•Si≡O3 defect near the interface of SiO$_{2}$ on Si-strained Si$_{0.75}$Ge$_{0.25}$(110), 4.3 Å into the amorphous SiO2 from interface 2, total charge 0, reaction: Si-H + HF → Si-F + H2 by r2SCAN + transition-state theory with a kT/h prefactor (remark: one path at one site in one model; the products have a lower arrangement; not checked against measurements) => common logarithm of the zero-point-corrected back-reaction rate in s⁻¹ at 125 °C -18.5, common logarithm of the zero-point-corrected back-reaction rate in s⁻¹ at 400 °C -5.4
interfacial Si dangling bond (C₃ back-bonds) at nitrided SiO$_{2}$ on polar 4H-SiC, 0.7 Å into the 4H-SiC from interface 1, the Si face, (0001), of 4H-SiC against nitrided SiO2, total charge +1, reaction: Si-H → bare Si + H on a nearby anion by HISS + transition-state theory with a kT/h prefactor (remark: one path at one site in one model; the same calculation in HSE06 missed its lab check) => common logarithm of the zero-point-corrected back-reaction rate in s⁻¹ at 125 °C 0.5, common logarithm of the zero-point-corrected back-reaction rate in s⁻¹ at 400 °C 5.8
a Si dangling bond (backed by two Si and one O) near the interface of Al-doped HfO2/SiO2 on Si(001), 0.4 Å into the Si from interface 4, the lower (001) face of Si against SiO2, total charge 0, reaction: Si• + H2 → Si-H + H by HSE06 + transition-state theory with a kT/h prefactor (remark: one path at one site in one model; the released atom ends up bonded, not free; an end point may not be fully relaxed; this method missed its lab check) => common logarithm of the zero-point-corrected back-reaction rate in s⁻¹ at 125 °C 3.5, common logarithm of the zero-point-corrected back-reaction rate in s⁻¹ at 400 °C 7.6
Ga dangling bond back-bonded to three N atoms near the interface of SiO$_{2}$ on the polar faces of GaN, 0.7 Å into the GaN from interface 1, the Ga face, (0001), of GaN against SiO2, total charge 0, reaction: among the atoms of Ga-H + H′2, a step that breaks Ga-O, Ga-H and H-H and forms Ga-H and H-H by RPBE + transition-state theory with a kT/h prefactor (remark: one path at one site in one model; a more direct path may be much lower; the products have a lower arrangement; not checked against measurements) => common logarithm of the zero-point-corrected back-reaction rate in s⁻¹ at 125 °C 11.0, common logarithm of the zero-point-corrected back-reaction rate in s⁻¹ at 400 °C 12.0
a Si dangling bond (backed by three O) near the interface of SiO2 on Si(001), 3.1 Å into the amorphous SiO2 from interface 1, total charge 0, reaction: Si• + NH3 → Si-NH2 + H by LC-ωPBE + transition-state theory with a kT/h prefactor (remark: one path at one site in one model; the bonds that change differ from those named; the products have a lower arrangement; not checked against measurements) => common logarithm of the zero-point-corrected back-reaction rate in s⁻¹ at 125 °C 6.3, common logarithm of the zero-point-corrected back-reaction rate in s⁻¹ at 400 °C 9.2
near-interfacial As-centered dangling bond in Al$_{2}$O$_{3}$-on-In$_{0.5}$Ga$_{0.5}$As(110) (back-bond atoms: 2 Ga, 1 In), 1.1 Å into the In0.5Ga0.5As from interface 2, the lower (110) face of In0.5Ga0.5As against Al2O3, total charge 0, reaction: As-H → bare As + H in a nearby bond by HSE06 + transition-state theory with a kT/h prefactor (remark: one path at one site in one model; the bonds that change differ from those named; the products have a lower arrangement; not checked against measurements) => common logarithm of the zero-point-corrected back-reaction rate in s⁻¹ at 125 °C 8.2, common logarithm of the zero-point-corrected back-reaction rate in s⁻¹ at 400 °C 10.4
an O vacancy near the interface of GeO2 on Ge(001), 2.1 Å into the amorphous GeO2 from interface 1, total charge +1, reaction: Ge-H-Ge → Ge-Ge + H on a nearby anion by HISS + transition-state theory with a kT/h prefactor (remark: one path at one site in one model; the products have a lower arrangement; not checked against measurements) => common logarithm of the zero-point-corrected back-reaction rate in s⁻¹ at 125 °C -18.4, common logarithm of the zero-point-corrected back-reaction rate in s⁻¹ at 400 °C -5.4
a-La$_{2}$O$_{3}$/a-SiO$_{2}$ interface with a nearby oxygen vacancy, 1.2 Å into the amorphous SiO2 from interface 1, total charge +1, reaction: Si-H-Si → Si-Si + H on a nearby anion by HSE06 + transition-state theory with a kT/h prefactor (remark: one path at one site in one model; the products have a lower arrangement; not checked against measurements) => common logarithm of the zero-point-corrected back-reaction rate in s⁻¹ at 125 °C -9.5, common logarithm of the zero-point-corrected back-reaction rate in s⁻¹ at 400 °C -0.1
a Ga dangling bond (backed by two Sb and one O) near the interface of Al2O3 on Ga-terminated GaSb(001), 0.2 Å into the GaSb from interface 1, the upper cation-terminated (001) face of GaSb against Al2O3, total charge 0, reaction: Ga• + H2O → Ga-OH + H by r2SCAN+rVV10 + transition-state theory with a kT/h prefactor (remark: one path at one site in one model; more than one step, with one saddle converged; the released atom ends up bonded, not free; the products have a lower arrangement; not checked against measurements) => common logarithm of the zero-point-corrected back-reaction rate in s⁻¹ at 125 °C 2.8, common logarithm of the zero-point-corrected back-reaction rate in s⁻¹ at 400 °C 7.1
near-interface O vacancy in HfO$_{2}$/Ge(001), 2.4 Å into the amorphous HfO2 from interface 1, the upper (001) face of Ge against HfO2, total charge +1, reaction: H in the O vacancy → the vacancy + H on a nearby anion by HISS + transition-state theory with a kT/h prefactor (remark: one path at one site in one model; the vacancy has moved by the end; more than one step, with one saddle converged; a lower spin state wasn't relaxed; not checked against measurements) => common logarithm of the zero-point-corrected back-reaction rate in s⁻¹ at 125 °C -26.2, common logarithm of the zero-point-corrected back-reaction rate in s⁻¹ at 400 °C -10.0
an O vacancy near the interface of amorphous HfO2 on amorphous SiO2, 1.4 Å into the amorphous SiO2 from interface 2, total charge +1, reaction: H in the O vacancy → the vacancy + H on a nearby anion by r2SCAN + transition-state theory with a kT/h prefactor (remark: one path at one site in one model; an end point may not be fully relaxed; may include a change elsewhere in the stack; more than one step, with one saddle converged; not checked against measurements) => common logarithm of the zero-point-corrected back-reaction rate in s⁻¹ at 125 °C -11.0, common logarithm of the zero-point-corrected back-reaction rate in s⁻¹ at 400 °C -1.0